| compound | case | functional | remark | ¹⁷O C_Q [MHz] |
|---|---|---|---|---|
| low-density amorphous InGaZnO₄ (5.53 g/cm³) | O atom (bonded to 1 Ga and 2 Zn at 1.83 to 1.91 Å), melt-quench model no. 7, without defects | r2SCAN with semicore states | such values missed their lab check; a learned potential made the glass | 5.33 |